Computed values

HfPdNiGa [F-43m] was studied in MACE-MPA-0 (machine-learned potential), where its lowest optical phonon at the zone centre (negative if imaginary) equals 97.31 cm⁻¹.
CuPt-ordered Ga$_{2}$PAs (at 0.5 GPa) was studied in DFT-PBEsol, where its lowest optical phonon at the zone centre (negative if imaginary) equals 66.75 cm⁻¹.
β-InSe (-2% [0001] uniaxial strain) was studied in rVV10, where its lowest optical phonon at the zone centre (negative if imaginary) equals 19.33 cm⁻¹.
Sr$_{2}$MgNbO$_{6}$ [C2/m] was studied in MACE-MPA-0 (machine-learned potential), where its lowest optical phonon at the zone centre (negative if imaginary) equals 49.25 cm⁻¹.
Pt2NiCuAl6 [Amm2] was studied in PET-OMat-S (machine-learned potential), where its lowest optical phonon at the zone centre (negative if imaginary) equals -87.83 cm⁻¹.
Ni$_{3}$AuCu$_{2}$ [P6/mmm] was studied in PET-OMat-S (machine-learned potential), where its lowest optical phonon at the zone centre (negative if imaginary) equals -45.57 cm⁻¹.
Sr2NiPtO6 [P-3m1] was studied in CHGNet 0.3.0+D3(BJ) (machine-learned potential), where its lowest optical phonon at the zone centre (negative if imaginary) equals -31.79 cm⁻¹.
Within DFT-PBEsol, RuBi$_{2}$ [C2/m] is found to have a lowest optical phonon at the zone centre (negative if imaginary) of 59.23 cm⁻¹.